Calculated properties

Formula & Space group & Method & Remark & Formation energy from the elements [eV/atom] \\
\hline
ZnSiN2 (zinc silicon nitride) & R3m, #160 & LDA & - & -0.99 \\
Rb2Se5 (rubidium selenide) & P2_12_12_1, #19 & PBEsol+D3(BJ) & doubtful: it includes the strain energy of another functional's geometry & -0.52 \\
TaMoN2 (tantalum molybdenum nitride) & P-3m1, #164 & PET-OMAD-S (machine-learned potential) & - & -0.86 \\
LuSi2NbO8 & I-4m2, #119 & MACE-MPA-0 (machine-learned potential) & - & -3.06 \\
InAlNSb & P3m1 & PET-OMat-S (machine-learned potential) & - & -0.01 \\
SrV2GeO6 & Cc, #9 & PBE+U & - & -2.58 \\
Al3P2As & Imm2, #44 & PBE & - & -0.60 \\
intermetallic Ag3Cu3Sn2 & Pm, #6 & PBEsol & - & 0.02 \\
TiVO4 (titanium vanadium oxide) & Pc, #7 & PW91 & doubtful: it includes the strain energy of another functional's geometry & -2.81 \\
intermetallic Zr5Nb3 & Pm, #6 & PBEsol & doubtful: it includes the strain energy of another functional's geometry & 0.17 \\
Mg3SeTe2 & P-3m1, #164 & PBEsol & - & -0.95 \\
InVO4 (indium vanadate) & Cmmm, #65 & r²SCAN & - & -2.09 \\
NbSiC2 & P3m1, #156 & PBEsol & - & 0.07 \\
Ga2Al2NSb3 & Pm, #6 & PBE & - & -0.06 \\
ScCrC2 & P63/mmc & MS2 & doubtful: it includes the strain energy of another functional's geometry & -0.29 \\
GeBi2Sb2Te7 & P3m1, #156 & LDA & doubtful: it includes the strain energy of another functional's geometry & -0.13 \\